Calculated properties

When Mo(acac)3* → Mo(CH3C(O)CC(CH3)O)(acac)2* + H* on B-modified Mo(110) (B coverage 24.0 nm⁻²) (1.75 nm² cell, acac: acetylacetonate) is calculated with optB88-vdW//rev-vdW-DF2 (remark: the same calculation in rev-vdW-DF2 missed its lab check on clean surfaces' barriers; the search may have missed a lower arrangement of the layer), the activation barrier relative to the adsorbed reactant is 0.89 eV and the transition-state energy relative to the gas-phase reactant is -1.42 eV. When gaseous COBr2 (name: carbonyl bromide) is calculated with G0W0@ωB97X-D3(BJ)//ωB97X-D3(BJ), the ionisation energy of occupied level 7, counted from the highest, degenerate levels grouped is 16.7 eV, the ionisation energy of occupied level 8, counted from the highest, degenerate levels grouped is 16.8 eV and the ionisation energy of occupied level 9, counted from the highest, degenerate levels grouped is 19.2 eV. When HfCp(NMe2)3 adsorbed on Si0.5Ge0.5(100), with OH on each dimer's Si and H on its Ge, on alternate sides of the row (molecular adsorption, coverage 0.82 nm⁻²) is calculated with r2SCAN+rVV10 (remark: not checked against measurements; one random arrangement of the alloy), the adsorption energy E_ads (negative = exothermic) is -1.05 eV. We ran RPBE on r2SCAN geometries on substitutional niobium on an titanium site in a-Ti47N33O20 (unweighted average over sites) (remark: not checked against measurements; a learned potential made the glass; sites were chosen for an easy hop of the host's atom) and found that its E_b(solute–V_Ti), neighbouring pair, positive for attraction is -0.05 eV, its migration barrier into a neighboring Ti vacancy is 1.17 eV and its difference in vacancy-mediated diffusion activation energy from Ti self-diffusion, taken as barrier difference less vacancy binding energy is 0.28 eV. When the etch step *OH + *OH → *O + H2O(g) (H2O forming from OH and a neighbouring OH; once the site has reacted with 2 HF) on bare (-111) surface of monoclinic ZrO2 (surface area of 1.33 nm² per cell) is calculated with ωB97M-V//r2SCAN+rVV10 (remark: not checked against measurements; other bonds change too; the initial surface may have a lower form), the ΔE to separated products, best site found is 1.38 eV. When Sb substituting for Si at the coincidence interface of B20 CoSi(001) with N-terminated TiN(111) (solute coverage 1 atom per 1.15 nm², 6:15 coincidence cell, 0° rotation, TiN strained 1.5% and -2.4%) is calculated with RPBE (remark: the same calculation in r2SCAN missed its lab check; an idealized interface, with no sites tried inside the TiN; the host has moments that may be an artifact; the interface was relaxed in a higher electronic state), the change in ideal work of separation per segregant atom, Rice-Wang thermodynamic model, segregant on the CoSi fracture surface (negative if embrittling) is -1.32 eV. When rhombohedral InGaZnO4 (R3m) with Ti substituting for 25% of the Zn (3.1×10²¹ dopants per cm³) (Ga/Zn layer-ordered crystal, periodic neutral dopants on C_s sites, pristine r2SCAN cell, no SOC) is calculated with HSE06 on r2SCAN geometries (remark: not checked against measurements), the calculated undoped host band gap is 2.996 eV. When the etch step *Ga + *NH2 + HF(g) + HF(g) → *Ga-F + HF(g) + NH3(g) (HF turning NH2 into NH3, with a second HF as the proton's relay) on GaN(0001) with a mixed termination of 75% Ga–NH2 and 25% Ga–NH3 (surface area of 1.05 nm² per cell) is calculated with r2SCAN+rVV10 (remark: not checked against measurements; a barrierless path may exist; a higher saddle may lie on the way; the polar slab has an unscreened field; the saddle covers only a later part of the step), the activation barrier relative to the initial state is 1.35 eV and the TS energy relative to separated reactants is -0.47 eV.